The (100) surface of GeSiO4 in Cmmm (9.2 Å film) was studied in DFT-LDA, where its conduction band minimum below the vacuum level equals 5.84 eV.
A neutral missing N atom (next to 6 Mo) in Mo3N4Nb in #187 (pure-element reservoirs, 32-atom supercell) was studied in r2SCAN meta-GGA (remark: doubtful: it includes the strain energy of another functional's geometry), where its defect formation enthalpy ΔHf equals 1.59 eV.